DFT results

* gaseous Ni(PH3)⁻, doublet, anion of: (phosphine)nickel: ωB97X-D3(BJ) zero-point energy 0.673 eV, lowest harmonic vibrational wavenumber 134 cm-1, highest harmonic frequency ω_max 2473 cm-1
* Cu atom dissolved interstitially in amorphous Ta39Al14N47, atom relaxed after insertion at the largest voids, unweighted mean over sites: RPBE on r2SCAN geometries (remark: not checked against measurements; a learned potential made the glass) formation energy with μ_Cu = E(bulk Cu) 1.46 eV
* amorphous InGaZnO4 of low density (5.53 g/cm³), Ga atom (bonded to 4 O; 3.92 Å from the defect) at an O vacancy holding one H (charge -1; as H on metal; the missing O was bonded to 1 Ga and 3 Zn; nearest metals Zn at 2.0 Å, Ga at 2.2 Å, Zn at 2.5 Å, Zn at 2.5 Å and Zn at 2.7 Å): DFT (r2SCAN) (remark: such values missed their lab check; a learned potential made the glass; it may ionize in a larger cell; metals trap two of the electrons, and in HSE06 such forms are almost never as stable as charge +1) ⁷¹Ga C_Q -14.3 MHz, EFG tensor asymmetry 0.61
* isolated system of one neutral magnesium atom and one neutral nickel atom, lowest electronic state found, relative to the separated-atom limit: scalar-relativistic PBE0 (remark: not checked against measurements) two-body interaction energy at 1 Å separation 51.38 eV, two-body interaction energy at 1.1 Å separation 31.64 eV, two-body interaction energy at 1.2 Å separation 19.96 eV, two-body interaction energy at 1.3 Å separation 12.84 eV, two-body interaction energy at 1.4 Å separation 8.351 eV, two-body interaction energy at 1.5 Å separation 5.450 eV
* a shorted capacitor of polar (Pca21) Hf0.5Zr0.5O2 (001) between W(110) electrodes, 8 cation planes thick, ordered alloy, bcc W strained to fit the film, abrupt single-domain model, polarization counted from cubic fluorite, with 1/2 O removed and 1/2 F added for each outermost cation at its top interface: PBEsol on r2SCAN+rVV10 geometries (remark: not checked against measurements) ΔΦBn (mean of top and bottom interfaces, up minus down polarization) 0.06 eV, energy difference between the two polarisation directions (upward minus downward) -0.14 J m⁻²
* pseudomorphic Fe film on Ag(111): r2SCAN+rVV10 lower principal epitaxial strain with respect to its own bcc (110) (positive = tensile) 1.0 %, upper principal value of the misfit strain tensor, reference own bcc (110) (tension positive) 23.7 %, lower principal misfit strain (positive if stretched) (against fcc (111) at the same volume per atom) 13.3 %, higher principal misfit strain (positive if stretched) (against fcc (111) at the same volume per atom) 13.4 %
* HfO2 on In3GaZn2O8 (both amorphous), In atom (bonded to 6 O at 2.16 to 2.29 Å; 1.8 Å into the amorphous In3GaZn2O8 from the interface) in a stack: PBEsol ΔSCF on HSE06 geometries (remark: atoms' shifts narrowly missed their lab check; one small model of the interface) In 3d core-level shift with respect to the mean binding energy in the a-In3GaZn2O8 interior 0.24 eV, initial-state component of the indium 3d chemical shift from the mean peak position inside the amorphous In3GaZn2O8 0.28 eV, screening contribution to the In 3d binding energy shift relative to the average in the amorphous In3GaZn2O8 interior -0.04 eV
* hydroxylated monoclinic HfO2(001), with 7.6 bridging OH per nm², Cl atom (in ClMoO2; bonded to Mo; accepting an H bond from O) of the adsorbed product of the step O-H* + MoO2Cl2 → O-MoO2Cl* + HCl, coverage 0.95 per nm²: HSE06 ΔSCF on r2SCAN+rVV10 geometries (remark: its lab check passed, but had no case like this; the product may have lower forms) EB(Cl 2p3/2) (adsorbate-free surface E_vac = 0, calibrated to one experimental line) 203.73 eV
* gas-phase conversion of MoI4 to Mo(SiH3)I3 via silylation by SiH4 with release of HI: ωB97M-V//ωB97X-D3(BJ) (remark: not checked against measurements) reaction enthalpy ΔHr (298 K) 91.5 kJ mol⁻¹, Gibbs free energy of the products relative to the reactants at 100 °C and 1 bar 83.5 kJ mol⁻¹, Gibbs free energy of the products relative to the reactants at 200 °C and 1 bar 80.9 kJ mol⁻¹, Gibbs free energy of the products relative to the reactants at 300 °C and 1 bar 78.2 kJ mol⁻¹, Gibbs free energy of the products relative to the reactants at 400 °C and 1 bar 75.2 kJ mol⁻¹
* P at the coherent Rh(111)/Ru(0001) interface, area per solute 0.75 nm², surface cell ratio 1:1, relative rotation 0°, residual Ru strain -0.6% / -0.6%: RPBE (remark: not checked against measurements; an idealized interface, with no sites tried inside the Ru) lowest segregation energy, referenced to a substitutional site in bulk Rh (negative values favour segregation) -0.03 eV
* the reaction cyclo[CH(O)CHCHCHCHCH]* → C6H6* + O* on Rh(211): harmonic transition-state theory on r2SCAN+rVV10//rev-vdW-DF2 (remark: the same calculation in rev-vdW-DF2 missed its lab check on barriers; the slab's lower magnetic state isn't used) log₁₀ of the forward rate constant kf (s⁻¹) at 200 °C 6.4, log₁₀ of the forward rate constant kf (s⁻¹) at 300 °C 7.6, log₁₀ of the forward rate constant kf (s⁻¹) at 400 °C 8.5, log10(k_rev/s⁻¹) at 300 °C, per site at unit coverages -3.5
* vitreous HfSiO4, reaction Si-O + H2 → Si-H + H-O of one molecule with one Si-O bond, lowest identified by screening such bonds: rev-vdW-DF2 on r2SCAN+rVV10 geometries (remark: the same calculation in r2SCAN+rVV10 missed its lab check on reaction energies; a learned potential made the glass; the search is unsure in glasses with a metal; the attacked bond doesn't fully break) product-state energy with the free molecule plus empty glass as the zero of energy (negative = more stable) 0.26 eV
* gas-phase reaction ZrBr3 → ZrBr2 + Br: a collision-limit estimate on ωB97M-V//PBE0-D3(BJ) with Lindemann falloff (remark: not checked against measurements; a ground state's spin is unsure) log₁₀ kub (s⁻¹), upper bound at T = 300 °C and p(N2) = 100 Pa -25.3
* missing oxygen atom in amorphous In-Ga oxide with an In-to-Ga atomic ratio of 3:1, model 2 (180 atoms/cell): DFT (r2SCAN) (remark: a learned potential made the glass; not checked against measurements) all-O-site mean energy relative to the global minimum found, q = +2, each site only locally optimized 1.70 eV, energy standard deviation over every O site, q = +2, local relaxation only 0.80 eV
* TiSi (Pnma), free-standing 0.75 nm thick (001) film, 12 atomic layers, both faces Si/Ti-terminated and cut 1.13 Å above the next Si/Ti layer, 300 K, current along [100]: RPBE on rescaled r2SCAN geometries (remark: not checked against measurements; very sensitive to the Fermi level) ballistic conductance divided by width (Gb/W) 2.44 G₀/nm, ballistic conductance normalised to cross-sectional area 0.250 ×10¹⁵ S/m², area-normalized ballistic conductance relative to bulk 1.03, σ/σ_bulk (same constant τ) 0.501
* EtSH adsorbed on α-quartz SiO2(0001) with 9.7 geminal silanols per nm², molecular adsorbate, areal density 0.70 nm⁻²: r2SCAN+rVV10 (remark: this method missed its lab check) binding energy to the surface (negative if bound) -0.44 eV